We ran DD-RSH-CAM on the Sc_Si defect in 4H-silicon carbide [P6₃mc, hexagonal] (at the 2a Wyckoff position with 4 C nearest neighbours, average distance 1.88 Å) and found that its nearest-neighbor Sc-C distance (charge state +1) is 2.10 Å, its distance of the Sc atom from the lattice site, charge +1 is 0.19 Å, its nearest-neighbor Sc-C distance (charge state 0) is 2.09 Å, its distance of the Sc atom from the lattice site, charge 0 is 0.15 Å, its nearest-neighbor Sc-C distance (charge state -1) is 2.10 Å and its distance of the Sc atom from the lattice site, charge -1 is 0.07 Å.